{"formula": "hafnium tantalum niobium nitride (Hf3Ta2NbN6)", "sg": "P3m1", "case": "substitutional O impurity at the N site (site 4 of 6), 1 in 24", "xc": "MACE-MPA-0 (machine-learned potential)", "ΔE_sub [eV]": -0.8}